According to PBE, the (11-20) surface of R8 Ge (R-3) (12.5 Å film, hydrogen-capped) has a CBM depth below vacuum of 4.10 eV.